## Li2ZnF4 [P4122]
r2SCAN results
density: 3.59 g/cm³
energy above competing phases: 7 meV/atom

## V3O [P42/mnm]
r2SCAN results
density: 6.07 g/cm³
energy above competing phases: 73 meV/atom
cohesive energy: 5.31 eV/atom
states at Fermi level: 0.53 per eV per atom

## PdSrS₂ [I4₁/amd, no. 141]
r2SCAN+rVV10 results
net magnetic moment: 0.0 μB per atom

## BeMgLaPN₄ [P1, no. 1]
HSE06 results
calculated band gap: 3.7 eV